Calculated properties

DFT-PBEsol run on LaKO2 [P6_3/mmc, No. 194], P = 0.5 GPa finished: relative volume change = -0.707 %
DFT-PBE run on Nb2CSi [R-3m], at 10 GPa finished: relative volume change = -4.708 %
DFT-PBEsol run on WTiO4 [I-4m2, No. 119], P = 20 GPa finished: relative volume change = -8.947 %
DFT-PBEsol run on Ba2Zr6BCl17 [I4/m, No. 87], P = 1 GPa finished: relative volume change = -4.717 %
PBE+D3(BJ) run on Hf4ZrS2Se8 [P-3m1, No. 164], P = 3 GPa finished: relative volume change = -6.658 %
DFT-PBE run on Sc8AlInN10 [R-3m, No. 166], P = 6 GPa finished: relative volume change = -2.807 %
DFT-PBEsol run on B11 TiCu, P = 8 GPa finished: relative volume change = -4.824 %
DFT-PBEsol run on RhCuAl4 [P4/mmm, No. 123], P = 3 GPa finished: relative volume change = -2.574 %